compound & symmetry & system & theory & remark & result & experimental value \\
\hline
C$_2$H$_6$ adsorbate on a clean TiN(100) substrate & - & molecularly adsorbed at 0.86 per nm² & r2SCAN+rVV10 & - & shortest bond from adsorbate H to surface Ti 2.47 Å; largest change in C-H bond length on adsorption 0.007 Å; largest change in C-C bond length on adsorption -0.002 Å & - \\
hydroxyl-terminated α-Al$_2$O$_3$(0001) (15.3 μ-OH/nm²) & - & band of the antisymmetric Si-C stretch of CH3 bonded to Si (mixed with the rock of CH3 bonded to Si; 2 modes per cell) at the reacting site after the step O-H* + SiMe3(NMe2) → O-SiMe3* + HNMe2, in-plane cell area of 1.4 nm² & GGA-PBEsol & not checked against measurements; the product may have lower forms; rough, from few k-points & infrared intensity (per cell, summed over both in-plane directions) 5.6 km/mol & - \\
aqueous half-reaction [MoOCl2(OH)2(H2O)]⁻ + H⁺ + e⁻ ⇌ [MoCl2(OH)3(H2O)]⁻ & - & - & ωB97M-V/SMD//B3LYP-D4 with 12 explicit outer waters & the method's mean absolute error on like measurements is 0.19 V & standard reduction potential vs SHE 0.08 V & - \\
amorphous InGaZnO$_4$ & - & In atom (bonded to 6 O; to 5 O without the defect; 3.20 Å from the defect) at interstitial H (charge -1; as a hydroxyl; nearest metals Ga at 2.4 Å, In at 2.5 Å, In at 2.7 Å, In at 2.9 Å and In at 3.1 Å) & r2SCAN meta-GGA & not checked against measurements; a learned potential made the glass; metals trap two of the electrons, and in HSE06 such forms are almost never as stable as charge +1; includes a lasting rearrangement of the glass; without the cell's charged background, about 0.2 eV higher per unit of positive charge; with the core hole its sign may differ & initial-state In 1s binding-energy shift (relative to its element's mean in the defect-free film) -0.02 eV; initial-state In 1s binding-energy shift (relative to the same atom without the defect) 0.15 eV & - \\
In-Ga-Zn oxide (amorphous, 4:1:1 metal atomic ratio) & - & O atom (bonded to 1 In and 2 Ga; 3.25 Å from the defect) at an O vacancy (charge +2; the missing O was bonded to 1 In, 1 Ga and 2 Zn; nearest metals In at 2.3 Å, Zn at 2.4 Å, Zn at 2.5 Å, Ga at 3.1 Å and Zn at 3.2 Å) & HSE06 on r2SCAN geometries & such values missed their lab check; a learned potential made the glass; includes a lasting rearrangement of the glass & quadrupole coupling C_Q of ¹⁷O 5.27 MHz & - \\
SiHI* dissociation to SiI* and H* on NiSi(010) with mixed Ni/Si termination (indexed with b < a < c) & - & - & r2SCAN+rVV10//rev-vdW-DF2 & the same calculation in rev-vdW-DF2 missed its lab check & activation barrier from the adsorbed reactant 0.52 eV & - \\
Zr(NMe2)4 adsorbed on Si(100)-(2×1), with one F on each dimer atom & - & molecularly adsorbed at 0.85 per nm² & r2SCAN+rVV10 & at best metastable, as a reacted form is lower in r2SCAN+rVV10 & deformation energy of the surface 2.50 eV; deformation energy of the adsorbate 1.41 eV; interaction energy of the deformed adsorbate and surface -5.41 eV; nonlocal dispersion term of the adsorption energy -0.79 eV & - \\
silicon monovacancy near the interface of Si$_3$N$_4$ with the (001) face of silicon & - & on the Si side, 3.8 Å from interface 2, site with 4 Si nearest neighbors, Fermi level at the Si valence band maximum, Si reservoir & HSE06 hybrid DFT & one site in one model; includes a wider rearrangement of the stack; not converged with the cell's size; not checked against measurements & formation energy (charge +1) 3.29 eV & - \\
a-SiO$_2$ with an OH site density of 4.1 sites/nm² & - & (cyclopentadienyl)tris(dimethylamido)hafnium adsorbed on a full inhibitor layer of bis(dimethylamino)dimethylsilane (bound by SiMe2(NMe2)2 + H* → SiC4H12N* + C2H7N; 2.1 per nm²), A = 1.45 nm² per cell & transition-state theory on rev-vdW-DF2//r2SCAN+rVV10 & not checked against measurements; one patch of a glass that a learned potential made; the slab has a lower form; with estimated vibrations & log10 of the rate constant of molecular desorption in s⁻¹ (150 °C) 11.7 & - \\
(0001) face of beta-Si$_3$N$_4$ bearing 6.0 fluorine atoms and 6.0 NH groups per square nanometer & - & etch step (*N)2(*NH)SiF + CH3F(g) → (*N)2SiF2 + *NH(CH3) (CH3F breaking the Si-N back bond (to *NH)), simulation cell of 1.50 nm² & r2SCAN+rVV10 & this method missed its lab check on barriers; a lower path may exist & activation barrier (from the adsorbed state) 3.71 eV; transition-state energy (relative to the separated reactants) 3.30 eV; reverse barrier (from an intermediate) 2.23 eV; overall barrier (largest rise from any state to a later one) 3.71 eV & - \\
splitting of CH$_3$N(CH$_2$)CH$_3$* into N(CH$_3$)$_2$* and CH$_2$* on the Al$_3$Ta(110) surface with aluminum as the outermost layer & - & - & r2SCAN+rVV10//rev-vdW-DF2 & not checked against measurements & reaction energy (each species adsorbed separately) -0.33 eV & - \\
Ru & Fm$\bar{3}$m & intrinsic stacking fault on (111), in-plane biaxial strain of +2% (positive = tensile) & r2SCAN meta-GGA & not checked against measurements & fault energy -747 mJ/m² & - \\
reaction Al(CH3CH(CH2)CH3)2(CH3CH(CH3)O)* → Al(CH3CH(CH2)CH3)(CH3CH(CH3)O)* + CH3CH(CH2)CH3* on Al-terminated Al3Ti(110) & - & - & rev-vdW-DF2 & this method puts whole depositions too far uphill & reaction energy (each species adsorbed separately) -0.24 eV & - \\
ZnO:Si (P63mc, [Si] = 2.6×10²¹ cm⁻³, 6.25% of Zn sites) & - & neutral dopants in a periodic supercell, undoped r2SCAN lattice parameters, without SOC & HSE06 on r2SCAN geometries & not checked against measurements & band velocity relative to the undoped band's (corrected for the array's band folding, at the Fermi surface) 1.01; spectral weight kept by the unfolded band (at the Fermi surface) 75 %; share of the band on Si (at the Fermi surface) 1.9 %; share of the band on the replaced atom before doping (at the Fermi surface) 2.6 % & - \\
wurtzite AlN & - & H–N defect pair (H$_{i}$–N$_{i}$), lowest-energy structure taken separately for each charge & DD-r2SCAN & not checked against measurements & lowest principal value of the elastic dipole (positive if it expands the crystal) (charge 0) 10.6 eV; middle principal value of the elastic dipole (positive if it expands the crystal) (charge 0) 16.6 eV; highest principal value of the elastic dipole (positive if it expands the crystal) (charge 0) 20.2 eV & - \\
La,Ta-codoped polar orthorhombic Hf$_{0.5}$Zr$_{0.5}$O$_2$ (Pca2₁) with 6.25% La and 6.25% Ta on the cation sites & - & (001) layer biaxially strained by 0%, one Hf$_{14}$Zr$_{14}$La$_2$Ta$_2$O$_{64}$ quasirandom cell, no configurational averaging & r2SCAN+rVV10 & - & effective coordination number of Ta 6.5; mean bond length of Ta 2.045 Å; effective coordination number of O 3.3; mean bond length of O 2.137 Å & - \\
rock-salt-structured MgO with Mg-site Be substitution (2 in 16 f.u.) & - & one quasi-random cell, (111) film at 0% biaxial strain, space group Cm & r2SCAN+rVV10 & not checked against measurements & mean bond length of Be 1.627 Å; shortest bond of Be 1.595 Å; effective coordination number of Be 3; largest displacement of Be from its ideal site 0.78 Å; mean bond length of Mg 2.083 Å; shortest bond of Mg 1.988 Å & - \\
P adatom on Ir(111) & - & - & GGA-PBEsol & the same calculation in r2SCAN+rVV10 missed its lab check on barriers & hopping diffusion barrier in the easiest direction 0.514 eV & - \\
hcp Zn & - & - & GGA-PBEsol & - & lattice constant a 2.6103 Å; lattice constant c 4.7972 Å & a = 2.665, c = 4.947 Å (293 K) \\
SiF$_2$* → SiF* + F* on Mo(110) already carrying 10.7 × 10¹⁴ O adatoms/cm² & - & in-plane cell area 1.12 nm² & harmonic transition-state theory on RPBE//rev-vdW-DF2 & the layer has a lower arrangement that the search missed; the layer rearranges into a higher form than its reference, and a lower one may exist & log10 of the backward rate constant in s⁻¹ (300 °C, per site at unit coverages) 2.6 & - \\
neutral C atom interacting with a neutral Ca atom in vacuum & - & lowest electronic state found, relative to the separated-atom limit & scalar-relativistic Hartree-Fock & not checked against measurements & interaction energy (0.35 Å apart) 817.5 eV; interaction energy (0.4 Å apart) 591.1 eV; interaction energy (0.45 Å apart) 442.9 eV; interaction energy (0.5 Å apart) 340.5 eV; interaction energy (0.6 Å apart) 205.3 eV; interaction energy (0.7 Å apart) 120.9 eV & - \\
amorphous In$_2$O$_3$ & - & O atom (bonded to 4 In; 2.53 Å from the defect) at an O vacancy holding one H (charge -1; as H on metal; the missing O was bonded to 3 In; nearest metals In at 1.4 Å, In at 1.9 Å, In at 2.3 Å, In at 3.1 Å and In at 3.8 Å) & r2SCAN meta-GGA & such values missed their lab check; a learned potential made the glass; metals trap two of the electrons, and in HSE06 such forms are almost never as stable as charge +1 & quadrupole coupling C_Q of ¹⁷O -0.76 MHz; field-gradient asymmetry η 0.85 & - \\
gaseous B(GeH3)Cl2 & - & name: dichloro(germyl)borane & ωB97X-D3(BJ) & - & zero-point energy 0.817 eV; highest harmonic wavenumber 2196 cm-1 & - \\
adsorbed TaBr$_3$ species on the N-terminated (10$\bar{1}$1) facet of ε-phase TaN & - & - & detailed balance with unit sticking on rev-vdW-DF2 & this method missed its lab check on binding energies & log10 of the desorption rate constant in s⁻¹ (200 °C) -44.5; log10 of the desorption rate constant in s⁻¹ (300 °C) -33.4; log10 of the desorption rate constant in s⁻¹ (400 °C) -25.7 & - \\